DFT results

| Crystal | Case | Functional | Nearest surface Rh distance from adsorbate H [Å] |
|---|---|---|---|
| H adsorbed on the Al/Rh-terminated RhAl(110) surface with 15.8 preadsorbed Rh atoms per nm² | cell cross-section 1.01 nm^2 | rev-vdW-DF2 | 1.81 |